Calculated properties

| formula | symmetry | case | experimental value | method | result |
|---|---|---|---|---|---|
| hexagonal NbTiN2 | P63/mmc, hexagonal | - | - | r2SCAN meta-GGA | density 6.94 g/cm³; cohesive energy 6.76 eV/atom; states at Fermi level 0.564 per eV per atom |
| cubic GaSi23 | Pm-3n, cubic | - | - | r2SCAN meta-GGA | density 2.25 g/cm³; energy above competing phases 132 meV/atom; cohesive energy 4.46 eV/atom; states at Fermi level 0.18 per eV per atom |
| monoclinic Bi3Sb2Br5F10 | C2/m, monoclinic | - | - | r2SCAN+rVV10 | density 6.11 g/cm³; energy above competing phases 34 meV/atom; cohesive energy 3.43 eV/atom |
| rhombohedral Sc6PtLiI12 | R-3, rhombohedral | - | - | r2SCAN+rVV10 | density 5.10 g/cm³; energy above competing phases -1 meV/atom; cohesive energy 3.89 eV/atom |
| rhombohedral Zr5Hf2B4N4 | R-3m, rhombohedral | - | - | GGA-PBEsol | density 8.56 g/cm³; energy above competing phases 36 meV/atom; states at Fermi level 0.26 per eV per atom |
| orthorhombic Hf3N4 | Imma, orthorhombic | - | Hf3N4 (cubic (c-Hf3N4), I-43d): density 13.06 g/cm³ | r2SCAN meta-GGA | density 10.61 g/cm³; energy above competing phases 16 meV/atom; cohesive energy 7.32 eV/atom |
| Li3Ta8Ir8Al3Sn3Ge2 | R3m | - | - | r2SCAN meta-GGA | density 13.00 g/cm³; energy above competing phases 15 meV/atom; cohesive energy 6.37 eV/atom |
| orthorhombic Cu6AgCa7O12Cl4 | Amm2, orthorhombic | - | - | r2SCAN+rVV10 | density 4.55 g/cm³; energy above competing phases 43 meV/atom; cohesive energy 4.76 eV/atom; states at Fermi level 0.12 per eV per atom |
| monoclinic GeSbO7As | P21, monoclinic | - | - | r2SCAN+rVV10 | density 4.47 g/cm³; energy above competing phases 67 meV/atom; cohesive energy 4.49 eV/atom |
| Mg3Ga9As11 | R3m | - | - | r2SCAN meta-GGA | density 4.79 g/cm³; energy above competing phases 46 meV/atom; cohesive energy 3.19 eV/atom |
| Ti2NbTc2 | R-3m | - | - | r2SCAN meta-GGA | density 8.17 g/cm³; energy above competing phases 10 meV/atom; cohesive energy 6.08 eV/atom; states at Fermi level 0.58 per eV per atom |
| orthorhombic GaMo4Ti2 | Pnma, orthorhombic | treated as non-magnetic | - | r2SCAN meta-GGA | density 8.40 g/cm³; cohesive energy 5.03 eV/atom; states at Fermi level 0.808 per eV per atom |